Simulation summary

formula, case, functional, remark, out-of-plane electronic polarizability per area over ε0 (slope of the potential step against the field) [Å]
4-layer MoS2 slab with the stacking sequence AbA BcB AbA BcB, "sites lettered from the bottom, anions in capitals, in an applied vertical field D/ε0, positive upward, atoms held fixed", DFT-LDA, not checked against measurements, 20.84